Calculated properties

Calculations on Sn2SiS4 [P21/c] with r2SCAN+rVV10 yield a valence-band-edge weight projected onto tin s orbitals of 22 %.
With r²SCAN, we obtain for TiSn₂O₄ [P2₁/c] a valence-band-edge weight projected onto tin s orbitals of 41 %.